Relaxed structures from a DFT study of CHOH adsorbed on Ir(111) precovered with 7.8 CO per nm²

They can include metastable forms and reference structures, such as a clean host or a free molecule. Learned potentials proposed many of the starting structures, and made any amorphous part.

A slab (C9H2Ir96O9), relaxed in rev-vdW-DF2 with the first 64 atoms held:
116
Lattice="10.9144 0 0 -5.4572 9.4522 0 0 0 27.5" pbc="T T F"
Ir 1.364 0.788 6
Ir 4.093 0.788 6
Ir 6.822 0.788 6
Ir 9.55 0.788 6
Ir 0 3.151 6
Ir 2.729 3.151 6
Ir 5.457 3.151 6
Ir 8.186 3.151 6
Ir -1.364 5.514 6
Ir 1.364 5.514 6
Ir 4.093 5.514 6
Ir 6.822 5.514 6
Ir -2.729 7.877 6
Ir 0 7.877 6
Ir 2.729 7.877 6
Ir 5.457 7.877 6
Ir 0 0 8.228
Ir 2.729 0 8.228
Ir 5.457 0 8.228
Ir 8.186 0 8.228
Ir -1.364 2.363 8.228
Ir 1.364 2.363 8.228
Ir 4.093 2.363 8.228
Ir 6.822 2.363 8.228
Ir -2.729 4.726 8.228
Ir 0 4.726 8.228
Ir 2.729 4.726 8.228
Ir 5.457 4.726 8.228
Ir -4.093 7.089 8.228
Ir -1.364 7.089 8.228
Ir 1.364 7.089 8.228
Ir 4.093 7.089 8.228
Ir 0 1.575 10.456
Ir 2.729 1.575 10.456
Ir 5.457 1.575 10.456
Ir 8.186 1.575 10.456
Ir -1.364 3.938 10.456
Ir 1.364 3.938 10.456
Ir 4.093 3.938 10.456
Ir 6.822 3.938 10.456
Ir -2.729 6.301 10.456
Ir 0 6.301 10.456
Ir 2.729 6.301 10.456
Ir 5.457 6.301 10.456
Ir -4.093 8.665 10.456
Ir -1.364 8.665 10.456
Ir 1.364 8.665 10.456
Ir 4.093 8.665 10.456
Ir 1.364 0.788 12.684
Ir 4.093 0.788 12.684
Ir 6.822 0.788 12.684
Ir 9.55 0.788 12.684
Ir 0 3.151 12.684
Ir 2.729 3.151 12.684
Ir 5.457 3.151 12.684
Ir 8.186 3.151 12.684
Ir -1.364 5.514 12.684
Ir 1.364 5.514 12.684
Ir 4.093 5.514 12.684
Ir 6.822 5.514 12.684
Ir -2.729 7.877 12.684
Ir 0 7.877 12.684
Ir 2.729 7.877 12.684
Ir 5.457 7.877 12.684
Ir 8.205 0.004 14.906
Ir 10.905 0.002 14.908
Ir 1.346 2.361 14.884
Ir 4.108 2.376 14.886
Ir 6.839 2.374 14.906
Ir -2.718 4.722 14.947
Ir -0.016 4.731 14.909
Ir 2.731 4.718 14.886
Ir 5.464 4.716 14.901
Ir -4.081 7.077 14.886
Ir 1.355 7.086 14.881
Ir 4.102 7.089 14.886
Ir -2.726 9.437 14.88
Ir 0.004 9.444 14.889
Ir 9.546 2.352 14.957
Ir -1.359 7.083 14.957
Ir 2.748 1.58 17.015
Ir 5.451 1.573 17.028
Ir 1.388 3.927 17.032
Ir 2.748 6.29 17.034
Ir 5.443 6.289 17.033
Ir -4.079 8.656 17.037
Ir 1.377 8.652 17.03
Ir -1.332 3.932 17.242
Ir 8.161 1.533 17.279
Ir 0.067 1.551 17.285
Ir 4.047 3.923 17.318
Ir 6.78 3.935 17.267
Ir -2.754 6.335 17.268
Ir 0.069 6.312 17.293
Ir 4.111 8.602 17.281
Ir -1.349 8.72 17.298
C 7.977 1.302 19.102
C 0.416 1.437 19.096
C -1.245 3.925 19.09
C 6.619 3.93 19.104
C 0.379 6.438 19.107
C -2.914 6.551 19.1
C 4.184 8.251 19.09
C -1.294 9.119 19.101
C 3.728 3.827 19.204
H 3.227 5.623 19.516
H 3.853 2.896 19.779
O 3.347 4.777 20.023
O 7.865 1.137 20.242
O 0.654 1.353 20.226
O -1.198 3.916 20.245
O 0.592 6.547 20.241
O -3.008 6.705 20.242
O 4.235 7.989 20.218
O -1.251 9.398 20.224
O 6.505 3.929 20.257

A slab (C9H2Ir96O9), relaxed in rev-vdW-DF2 with the first 64 atoms held:
116
Lattice="10.9144 0 0 -5.4572 9.4522 0 0 0 27.5" pbc="T T F"
Ir 1.364 0.788 6
Ir 4.093 0.788 6
Ir 6.822 0.788 6
Ir 9.55 0.788 6
Ir 0 3.151 6
Ir 2.729 3.151 6
Ir 5.457 3.151 6
Ir 8.186 3.151 6
Ir -1.364 5.514 6
Ir 1.364 5.514 6
Ir 4.093 5.514 6
Ir 6.822 5.514 6
Ir -2.729 7.877 6
Ir 0 7.877 6
Ir 2.729 7.877 6
Ir 5.457 7.877 6
Ir 0 0 8.228
Ir 2.729 0 8.228
Ir 5.457 0 8.228
Ir 8.186 0 8.228
Ir -1.364 2.363 8.228
Ir 1.364 2.363 8.228
Ir 4.093 2.363 8.228
Ir 6.822 2.363 8.228
Ir -2.729 4.726 8.228
Ir 0 4.726 8.228
Ir 2.729 4.726 8.228
Ir 5.457 4.726 8.228
Ir -4.093 7.089 8.228
Ir -1.364 7.089 8.228
Ir 1.364 7.089 8.228
Ir 4.093 7.089 8.228
Ir 0 1.575 10.456
Ir 2.729 1.575 10.456
Ir 5.457 1.575 10.456
Ir 8.186 1.575 10.456
Ir -1.364 3.938 10.456
Ir 1.364 3.938 10.456
Ir 4.093 3.938 10.456
Ir 6.822 3.938 10.456
Ir -2.729 6.301 10.456
Ir 0 6.301 10.456
Ir 2.729 6.301 10.456
Ir 5.457 6.301 10.456
Ir -4.093 8.665 10.456
Ir -1.364 8.665 10.456
Ir 1.364 8.665 10.456
Ir 4.093 8.665 10.456
Ir 1.364 0.788 12.684
Ir 4.093 0.788 12.684
Ir 6.822 0.788 12.684
Ir 9.55 0.788 12.684
Ir 0 3.151 12.684
Ir 2.729 3.151 12.684
Ir 5.457 3.151 12.684
Ir 8.186 3.151 12.684
Ir -1.364 5.514 12.684
Ir 1.364 5.514 12.684
Ir 4.093 5.514 12.684
Ir 6.822 5.514 12.684
Ir -2.729 7.877 12.684
Ir 0 7.877 12.684
Ir 2.729 7.877 12.684
Ir 5.457 7.877 12.684
Ir 0.021 0.005 14.925
Ir 8.192 0.007 14.876
Ir -1.356 2.362 14.891
Ir 1.368 2.358 14.943
Ir 4.088 2.354 14.879
Ir 6.823 2.363 14.886
Ir -0.006 4.716 14.894
Ir 2.726 4.714 14.878
Ir 5.477 4.732 14.911
Ir 8.178 4.719 14.91
Ir -1.378 7.094 14.903
Ir 1.36 7.092 14.871
Ir 4.123 7.096 14.898
Ir -0.013 9.449 14.885
Ir -4.078 7.077 14.957
Ir -2.73 9.446 14.951
Ir 5.45 1.586 17.013
Ir -1.373 3.914 17.041
Ir 4.093 3.936 17.027
Ir 0.043 6.326 17.026
Ir 2.722 6.312 17.017
Ir 4.111 8.635 17.052
Ir 1.405 8.662 17.138
Ir 8.17 1.52 17.154
Ir -0.025 1.602 17.274
Ir 2.773 1.609 17.282
Ir 6.821 3.876 17.287
Ir 1.365 4.008 17.29
Ir -2.676 6.255 17.265
Ir 5.411 6.271 17.302
Ir -4.088 8.658 17.258
Ir -1.295 8.662 17.287
C 7.668 0.221 18.722
C -0.271 1.767 19.084
C 2.975 1.796 19.108
C 6.772 3.526 19.099
C 1.351 4.377 19.103
C -2.478 6.049 19.092
C 5.098 6.158 19.117
C -0.957 8.636 19.102
C -4.138 8.652 19.1
O 3.3 8.924 19.273
H 7.042 0.63 19.531
H 3.756 9.44 19.975
O -0.462 1.849 20.229
O 6.726 3.265 20.226
O 1.336 4.624 20.233
O -2.357 5.906 20.234
O -0.728 8.639 20.237
O 3.103 1.926 20.251
O 4.887 6.078 20.253
O -4.18 8.653 20.258

A slab (C9H2Ir96O9), relaxed in rev-vdW-DF2 with the first 64 atoms held:
116
Lattice="10.9144 0 0 -5.4572 9.4522 0 0 0 27.5" pbc="T T F"
Ir 1.364 0.788 6
Ir 4.093 0.788 6
Ir 6.822 0.788 6
Ir 9.55 0.788 6
Ir 0 3.151 6
Ir 2.729 3.151 6
Ir 5.457 3.151 6
Ir 8.186 3.151 6
Ir -1.364 5.514 6
Ir 1.364 5.514 6
Ir 4.093 5.514 6
Ir 6.822 5.514 6
Ir -2.729 7.877 6
Ir 0 7.877 6
Ir 2.729 7.877 6
Ir 5.457 7.877 6
Ir 0 0 8.228
Ir 2.729 0 8.228
Ir 5.457 0 8.228
Ir 8.186 0 8.228
Ir -1.364 2.363 8.228
Ir 1.364 2.363 8.228
Ir 4.093 2.363 8.228
Ir 6.822 2.363 8.228
Ir -2.729 4.726 8.228
Ir 0 4.726 8.228
Ir 2.729 4.726 8.228
Ir 5.457 4.726 8.228
Ir -4.093 7.089 8.228
Ir -1.364 7.089 8.228
Ir 1.364 7.089 8.228
Ir 4.093 7.089 8.228
Ir 0 1.575 10.456
Ir 2.729 1.575 10.456
Ir 5.457 1.575 10.456
Ir 8.186 1.575 10.456
Ir -1.364 3.938 10.456
Ir 1.364 3.938 10.456
Ir 4.093 3.938 10.456
Ir 6.822 3.938 10.456
Ir -2.729 6.301 10.456
Ir 0 6.301 10.456
Ir 2.729 6.301 10.456
Ir 5.457 6.301 10.456
Ir -4.093 8.665 10.456
Ir -1.364 8.665 10.456
Ir 1.364 8.665 10.456
Ir 4.093 8.665 10.456
Ir 1.364 0.788 12.684
Ir 4.093 0.788 12.684
Ir 6.822 0.788 12.684
Ir 9.55 0.788 12.684
Ir 0 3.151 12.684
Ir 2.729 3.151 12.684
Ir 5.457 3.151 12.684
Ir 8.186 3.151 12.684
Ir -1.364 5.514 12.684
Ir 1.364 5.514 12.684
Ir 4.093 5.514 12.684
Ir 6.822 5.514 12.684
Ir -2.729 7.877 12.684
Ir 0 7.877 12.684
Ir 2.729 7.877 12.684
Ir 5.457 7.877 12.684
Ir 2.722 0.012 14.893
Ir 10.903 0.006 14.904
Ir 1.369 2.352 14.91
Ir 4.095 2.363 14.89
Ir 6.844 2.368 14.892
Ir 9.549 2.355 14.942
Ir -2.715 4.722 14.932
Ir 0.005 4.705 14.899
Ir 2.728 4.719 14.886
Ir 5.463 4.719 14.898
Ir -4.092 7.087 14.879
Ir -1.367 7.065 14.886
Ir 1.379 7.09 14.906
Ir 4.072 7.087 14.907
Ir 0.017 9.445 14.873
Ir 2.739 9.439 14.962
Ir 5.469 1.528 17.003
Ir 1.407 3.921 17.043
Ir 0.003 6.289 17.031
Ir 5.469 6.321 17.026
Ir -1.362 8.646 17.02
Ir -4.073 8.652 17.029
Ir 4.143 3.919 17.171
Ir 6.762 3.943 17.154
Ir 0.047 1.568 17.26
Ir 2.789 1.551 17.301
Ir 8.156 1.584 17.259
Ir -1.339 3.968 17.267
Ir 2.728 6.235 17.275
Ir -2.736 6.331 17.29
Ir 1.313 8.636 17.304
Ir 4.121 8.629 17.269
C 5.482 3.815 18.814
C 3.094 1.484 19.12
C 0.168 1.566 19.103
C 8.002 1.689 19.099
C -1.183 4.189 19.099
C 2.552 5.888 19.087
C -2.837 6.66 19.106
C 4.265 8.408 19.098
C 0.981 8.556 19.12
H 5.476 2.841 19.333
H 5.494 5.654 19.397
O 5.473 4.751 19.798
O 7.896 1.751 20.249
O -1.08 4.351 20.238
O 2.418 5.658 20.212
O -2.923 6.889 20.236
O 4.343 8.244 20.241
O 3.335 1.439 20.25
O 0.242 1.569 20.256
O 0.762 8.499 20.254

A slab (C9H2Ir96O9), relaxed in rev-vdW-DF2 with the first 64 atoms held:
116
Lattice="10.9144 0 0 -5.4572 9.4522 0 0 0 27.5" pbc="T T F"
Ir 1.364 0.788 6
Ir 4.093 0.788 6
Ir 6.822 0.788 6
Ir 9.55 0.788 6
Ir 0 3.151 6
Ir 2.729 3.151 6
Ir 5.457 3.151 6
Ir 8.186 3.151 6
Ir -1.364 5.514 6
Ir 1.364 5.514 6
Ir 4.093 5.514 6
Ir 6.822 5.514 6
Ir -2.729 7.877 6
Ir 0 7.877 6
Ir 2.729 7.877 6
Ir 5.457 7.877 6
Ir 0 0 8.228
Ir 2.729 0 8.228
Ir 5.457 0 8.228
Ir 8.186 0 8.228
Ir -1.364 2.363 8.228
Ir 1.364 2.363 8.228
Ir 4.093 2.363 8.228
Ir 6.822 2.363 8.228
Ir -2.729 4.726 8.228
Ir 0 4.726 8.228
Ir 2.729 4.726 8.228
Ir 5.457 4.726 8.228
Ir -4.093 7.089 8.228
Ir -1.364 7.089 8.228
Ir 1.364 7.089 8.228
Ir 4.093 7.089 8.228
Ir 0 1.575 10.456
Ir 2.729 1.575 10.456
Ir 5.457 1.575 10.456
Ir 8.186 1.575 10.456
Ir -1.364 3.938 10.456
Ir 1.364 3.938 10.456
Ir 4.093 3.938 10.456
Ir 6.822 3.938 10.456
Ir -2.729 6.301 10.456
Ir 0 6.301 10.456
Ir 2.729 6.301 10.456
Ir 5.457 6.301 10.456
Ir -4.093 8.665 10.456
Ir -1.364 8.665 10.456
Ir 1.364 8.665 10.456
Ir 4.093 8.665 10.456
Ir 1.364 0.788 12.684
Ir 4.093 0.788 12.684
Ir 6.822 0.788 12.684
Ir 9.55 0.788 12.684
Ir 0 3.151 12.684
Ir 2.729 3.151 12.684
Ir 5.457 3.151 12.684
Ir 8.186 3.151 12.684
Ir -1.364 5.514 12.684
Ir 1.364 5.514 12.684
Ir 4.093 5.514 12.684
Ir 6.822 5.514 12.684
Ir -2.729 7.877 12.684
Ir 0 7.877 12.684
Ir 2.729 7.877 12.684
Ir 5.457 7.877 12.684
Ir 5.472 0.006 14.885
Ir 8.204 0.016 14.91
Ir 10.898 0.007 14.907
Ir 1.351 2.367 14.884
Ir 4.113 2.375 14.903
Ir 6.821 2.367 14.949
Ir 9.547 2.358 14.948
Ir -0.015 4.731 14.913
Ir 2.733 4.712 14.887
Ir 5.461 4.702 14.909
Ir -1.361 7.063 14.908
Ir 1.363 7.09 14.881
Ir 4.104 7.09 14.885
Ir 6.827 7.072 14.883
Ir -2.727 9.446 14.862
Ir -2.721 4.721 14.952
Ir 2.739 1.552 17.015
Ir 1.391 3.935 17.041
Ir 2.746 6.297 17.02
Ir 5.447 6.292 17.033
Ir 1.372 8.648 17.028
Ir -4.059 8.661 17.033
Ir -1.374 8.673 17.024
Ir -1.325 3.943 17.248
Ir 5.418 1.522 17.3
Ir 8.187 1.539 17.261
Ir 0.076 1.554 17.284
Ir 4.034 3.955 17.326
Ir 6.788 3.956 17.254
Ir 0.059 6.332 17.286
Ir -2.741 6.357 17.301
Ir 4.114 8.608 17.281
C 5.181 1.238 19.107
C 8.182 1.393 19.102
C 0.443 1.463 19.091
C -1.188 4.002 19.091
C 6.679 4.029 19.097
C 0.359 6.577 19.094
C -2.827 6.703 19.113
C 4.203 8.248 19.082
C 3.586 3.946 19.192
H 3.211 3.041 19.698
H 3.971 5.75 19.684
O 3.634 4.912 20.081
O 5.011 1.057 20.239
O 0.697 1.399 20.22
O -1.098 4.042 20.244
O 0.571 6.752 20.219
O -2.878 6.94 20.245
O 4.273 7.958 20.206
O 8.187 1.292 20.254
O 6.605 4.072 20.251

A slab (C9H2Ir96O9), relaxed in rev-vdW-DF2 with the first 64 atoms held:
116
Lattice="10.9144 0 0 -5.4572 9.4522 0 0 0 27.5" pbc="T T F"
Ir 1.364 0.788 6
Ir 4.093 0.788 6
Ir 6.822 0.788 6
Ir 9.55 0.788 6
Ir 0 3.151 6
Ir 2.729 3.151 6
Ir 5.457 3.151 6
Ir 8.186 3.151 6
Ir -1.364 5.514 6
Ir 1.364 5.514 6
Ir 4.093 5.514 6
Ir 6.822 5.514 6
Ir -2.729 7.877 6
Ir 0 7.877 6
Ir 2.729 7.877 6
Ir 5.457 7.877 6
Ir 0 0 8.228
Ir 2.729 0 8.228
Ir 5.457 0 8.228
Ir 8.186 0 8.228
Ir -1.364 2.363 8.228
Ir 1.364 2.363 8.228
Ir 4.093 2.363 8.228
Ir 6.822 2.363 8.228
Ir -2.729 4.726 8.228
Ir 0 4.726 8.228
Ir 2.729 4.726 8.228
Ir 5.457 4.726 8.228
Ir -4.093 7.089 8.228
Ir -1.364 7.089 8.228
Ir 1.364 7.089 8.228
Ir 4.093 7.089 8.228
Ir 0 1.575 10.456
Ir 2.729 1.575 10.456
Ir 5.457 1.575 10.456
Ir 8.186 1.575 10.456
Ir -1.364 3.938 10.456
Ir 1.364 3.938 10.456
Ir 4.093 3.938 10.456
Ir 6.822 3.938 10.456
Ir -2.729 6.301 10.456
Ir 0 6.301 10.456
Ir 2.729 6.301 10.456
Ir 5.457 6.301 10.456
Ir -4.093 8.665 10.456
Ir -1.364 8.665 10.456
Ir 1.364 8.665 10.456
Ir 4.093 8.665 10.456
Ir 1.364 0.788 12.684
Ir 4.093 0.788 12.684
Ir 6.822 0.788 12.684
Ir 9.55 0.788 12.684
Ir 0 3.151 12.684
Ir 2.729 3.151 12.684
Ir 5.457 3.151 12.684
Ir 8.186 3.151 12.684
Ir -1.364 5.514 12.684
Ir 1.364 5.514 12.684
Ir 4.093 5.514 12.684
Ir 6.822 5.514 12.684
Ir -2.729 7.877 12.684
Ir 0 7.877 12.684
Ir 2.729 7.877 12.684
Ir 5.457 7.877 12.684
Ir 8.194 0.006 14.884
Ir -1.364 2.38 14.94
Ir 1.352 2.35 14.884
Ir 4.098 2.364 14.882
Ir 6.832 2.373 14.893
Ir -0.001 4.724 14.886
Ir 2.741 4.732 14.897
Ir 5.447 4.723 14.95
Ir 8.172 4.721 14.907
Ir -1.373 7.1 14.893
Ir 1.372 7.092 14.885
Ir 4.098 7.078 14.933
Ir 6.82 7.078 14.911
Ir -2.734 9.439 14.91
Ir -0.003 9.45 14.886
Ir 5.459 9.444 14.925
Ir 2.739 1.571 17.033
Ir 5.442 1.568 17.017
Ir 1.371 3.93 17.023
Ir -2.706 6.304 17.043
Ir 0.009 6.32 17.025
Ir 8.165 1.521 17.141
Ir 1.393 8.688 17.142
Ir 4.119 8.651 17.064
Ir 0.023 1.594 17.276
Ir 4.061 3.878 17.29
Ir 6.84 3.896 17.27
Ir -1.331 3.983 17.277
Ir 2.681 6.296 17.276
Ir 5.465 6.291 17.265
Ir -4.057 8.66 17.284
Ir -1.315 8.659 17.293
C 7.675 0.256 18.725
C -0.04 1.685 19.103
C 3.829 3.565 19.098
C 6.893 3.619 19.095
C -1.174 4.411 19.073
C 2.325 6.293 19.091
C 5.397 6.257 19.108
C -0.994 8.648 19.111
C -3.94 8.673 19.119
O 3.332 8.984 19.27
H 7.048 0.65 19.542
H 9.265 0.082 19.932
O 3.673 3.352 20.225
O 6.92 3.406 20.232
O -1.07 4.691 20.192
O 2.072 6.275 20.219
O -0.754 8.652 20.243
O -0.156 1.704 20.261
O 5.324 6.22 20.262
O -3.86 8.693 20.274

A slab (C8Ir96O8), relaxed in rev-vdW-DF2 with the first 64 atoms held:
112
Lattice="10.9144 0 0 -5.4572 9.4522 0 0 0 27.5" pbc="T T F"
Ir 1.364 0.788 6
Ir 4.093 0.788 6
Ir 6.822 0.788 6
Ir 9.55 0.788 6
Ir 0 3.151 6
Ir 2.729 3.151 6
Ir 5.457 3.151 6
Ir 8.186 3.151 6
Ir -1.364 5.514 6
Ir 1.364 5.514 6
Ir 4.093 5.514 6
Ir 6.822 5.514 6
Ir -2.729 7.877 6
Ir 0 7.877 6
Ir 2.729 7.877 6
Ir 5.457 7.877 6
Ir 0 0 8.228
Ir 2.729 0 8.228
Ir 5.457 0 8.228
Ir 8.186 0 8.228
Ir -1.364 2.363 8.228
Ir 1.364 2.363 8.228
Ir 4.093 2.363 8.228
Ir 6.822 2.363 8.228
Ir -2.729 4.726 8.228
Ir 0 4.726 8.228
Ir 2.729 4.726 8.228
Ir 5.457 4.726 8.228
Ir -4.093 7.089 8.228
Ir -1.364 7.089 8.228
Ir 1.364 7.089 8.228
Ir 4.093 7.089 8.228
Ir 0 1.575 10.456
Ir 2.729 1.575 10.456
Ir 5.457 1.575 10.456
Ir 8.186 1.575 10.456
Ir -1.364 3.938 10.456
Ir 1.364 3.938 10.456
Ir 4.093 3.938 10.456
Ir 6.822 3.938 10.456
Ir -2.729 6.301 10.456
Ir 0 6.301 10.456
Ir 2.729 6.301 10.456
Ir 5.457 6.301 10.456
Ir -4.093 8.665 10.456
Ir -1.364 8.665 10.456
Ir 1.364 8.665 10.456
Ir 4.093 8.665 10.456
Ir 1.364 0.788 12.684
Ir 4.093 0.788 12.684
Ir 6.822 0.788 12.684
Ir 9.55 0.788 12.684
Ir 0 3.151 12.684
Ir 2.729 3.151 12.684
Ir 5.457 3.151 12.684
Ir 8.186 3.151 12.684
Ir -1.364 5.514 12.684
Ir 1.364 5.514 12.684
Ir 4.093 5.514 12.684
Ir 6.822 5.514 12.684
Ir -2.729 7.877 12.684
Ir 0 7.877 12.684
Ir 2.729 7.877 12.684
Ir 5.457 7.877 12.684
Ir 8.207 0.002 14.913
Ir 10.906 0.001 14.913
Ir 1.34 2.355 14.89
Ir 4.106 2.352 14.868
Ir 6.849 2.369 14.907
Ir -0.023 4.728 14.914
Ir 2.717 4.723 14.877
Ir 5.484 4.726 14.88
Ir -4.075 7.086 14.886
Ir 1.352 7.09 14.886
Ir 4.102 7.097 14.886
Ir -2.727 9.434 14.886
Ir 0.008 9.439 14.891
Ir 9.548 2.352 14.961
Ir -2.721 4.719 14.957
Ir -1.358 7.081 14.957
Ir 2.762 1.6 17.032
Ir 5.438 1.586 17.027
Ir 1.42 3.93 17.044
Ir 4.072 3.933 17.036
Ir 2.759 6.267 17.036
Ir 5.447 6.287 17.03
Ir -4.076 8.659 17.041
Ir 1.377 8.652 17.036
Ir -1.335 3.932 17.242
Ir 8.159 1.535 17.277
Ir 0.072 1.557 17.288
Ir 6.758 3.939 17.294
Ir -2.754 6.333 17.275
Ir 0.076 6.306 17.292
Ir 4.108 8.598 17.281
Ir -1.347 8.724 17.304
C 7.954 1.328 19.104
C 0.393 1.445 19.107
C -1.314 3.919 19.093
C 6.399 3.926 19.109
C 0.389 6.393 19.113
C -2.936 6.518 19.108
C 4.169 8.248 19.099
C -1.283 9.067 19.12
O 7.826 1.183 20.244
O 0.601 1.36 20.241
O -1.316 3.906 20.248
O 6.159 3.925 20.239
O 0.592 6.471 20.248
O 4.217 8.008 20.228
O -3.049 6.646 20.251
O -1.231 9.295 20.252
